{"compound": "hexagonal Be3ZnSe4", "space_group": "P6_3mc", "system": "carriers: holes", "method": "full matrix elements in PBEsol, on HSE06's bands", "hole mobility from full matrix elements [cm²/(V s)]": 160}